Simulation summary

Task: estimate the optB88-vdW result for TiCo<sub>5</sub> (Cmmm).
Answer: DOS near E<sub>F</sub> (about ±0.2 eV) 1.017 states/eV per atom, spin polarisation near the Fermi level -46.96 % and largest atomic spin magnetic moment 1.303 Bohr magnetons

Q: What does PBEsol give for RhAs (Pnma)?
A: The DOS near E<sub>F</sub> (about ±0.2 eV) is 0.484 states/eV per atom.

Task: estimate the HSEsol result for the (10-10) surface of SrPt<sub>2</sub>CuSi<sub>2</sub> (P-3m1) (7.2 Å thick).
Answer: DOS near E<sub>F</sub> (about ±0.2 eV) 0.393 states/eV per atom

Task: estimate the PBEsol result for the (110) surface of ZrAg<sub>2</sub>In (P4mm) (6.8 Å thick).
Answer: DOS near E<sub>F</sub> (about ±0.2 eV) 0.642 states/eV per atom

Q: What does r2SCAN give for a two-dimensional crystal of ZrReS<sub>4</sub> (C2/m) (1L nanosheet)?
A: The DOS near E<sub>F</sub> (about ±0.2 eV) is 0.421 states/eV per atom.

Task: estimate the HSE06 result for YPtPdIn (F-43m).
Answer: DOS near E<sub>F</sub> (about ±0.2 eV) 0.399 states/eV per atom and avg. Fermi velocity v<sub>F</sub> 8.483 10⁵ m/s

Task: estimate the LDA result for a thin (110)-oriented layer of CuGeP<sub>2</sub> (film thickness ~8 Å, plane indexed on the ordered lattice, Sb replacing the outermost P atoms).
Answer: DOS near E<sub>F</sub> (about ±0.2 eV) 0.257 states/eV per atom

Q: What does PBEsol give for a thin (101)-oriented layer of Ta<sub>4</sub>PtNi (~8 Å thick, outermost Ni replaced by Co)?
A: The DOS near E<sub>F</sub> (about ±0.2 eV) is 0.923 states/eV per atom.

Q: What does r2SCAN give for Hf<sub>4</sub>SbAsP<sub>2</sub> (P-6m2)?
A: The DOS near E<sub>F</sub> (about ±0.2 eV) is 0.211 states/eV per atom.

Q: What does LDA give for Y<sub>4</sub>CS<sub>3</sub> (I4/mmm)?
A: The DOS near E<sub>F</sub> (about ±0.2 eV) is 0.303 states/eV per atom.

Q: What does HSE12s+SOC give for the (001) surface of LaRhSi2 (Cmcm) (8.4 Å film)?
A: The DOS near E<sub>F</sub> (about ±0.2 eV) is 0.432 states/eV per atom.

Q: What does r2SCAN give for the (100) surface of ThRuSi<sub>3</sub> (I4mm) (4.2 Å thick)?
A: The DOS near E<sub>F</sub> (about ±0.2 eV) is 0.605 states/eV per atom.

Q: What does vdW-DF3-opt2 give for the (100) surface of BaPt<sub>2</sub>As<sub>2</sub> (I4/mmm) (4.5 Å thick)?
A: The DOS near E<sub>F</sub> (about ±0.2 eV) is 0.911 states/eV per atom.

Q: What does MGGAC give for a thin (0001)-oriented layer of Sc<sub>3</sub>Zr (~8 Å thick, outermost Sc replaced by Y)?
A: The DOS near E<sub>F</sub> (about ±0.2 eV) is 1.286 states/eV per atom.

Task: estimate the HSE06 result for the (010) surface of IrCo<sub>5</sub> (Cm) (7.6 Å thick).
Answer: DOS near E<sub>F</sub> (about ±0.2 eV) 0.269 states/eV per atom, spin polarisation near the Fermi level -22.94 % and largest atomic spin magnetic moment 2.158 Bohr magnetons

Task: estimate the v2-sregTM result for the (11-20) surface of Ti<sub>3</sub>MoAl<sub>2</sub> (P-3m1) (8.9 Å thick).
Answer: DOS near E<sub>F</sub> (about ±0.2 eV) 0.975 states/eV per atom